First-principles data

formula  symmetry  method  energy separation between the two highest valence bands [eV]
Hg2KRb2Cl7  I4/mmm  r2SCAN+rVV10  0.00
C14H16N6O2  Cc  r2SCAN+rVV10  0.00
ordered Sr2Ge0.5Si0.5  R-3m  r²SCAN  0.00
Ba2InAsSe5  Cmc21  r2SCAN+rVV10  0.33
IrPS  P2_1/c  r²SCAN  0.22
CH8AsN3O4  P2_1/c  r2SCAN+rVV10  0.00
Nb2SrO6  Pbam  r²SCAN  0.00
M'-TaLuO4  -  r²SCAN  0.00
ZnHgNa2Br6  R32  r2SCAN+rVV10  0.00
Li3TaSeS3  R3m  r2SCAN+rVV10  0.00
ordered Mg2Sn0.75Ge0.25  Pm-3m  r²SCAN  0.00
ordered TlSe0.5S0.5  Fmmm  r2SCAN+rVV10  1.15
K3Na2TcO6  C2/m  r²SCAN  0.00
K2O2  Immm  r²SCAN  0.02
PbCaNa2F6  R3  r²SCAN  1.57
Cu2KICl2  P2_1/m  r2SCAN+rVV10  0.00
Ba2GeO4  P2_1/m  r²SCAN  0.05
YDyRb2Te4  P2/m  r2SCAN+rVV10  0.00
ZnNaRbTe2  C2/c  r2SCAN+rVV10  0.01
PrK2Cl5  Pnma  r2SCAN+rVV10  0.00
C10H3Br2Cl2IN2  P1  r2SCAN+rVV10  0.18
RbScS2O8  P-3m1  r²SCAN  0.00
Y2GeSe4  Fd-3m  r2SCAN+rVV10  0.00
HoNd2Li3S6  C2/m  r²SCAN  0.13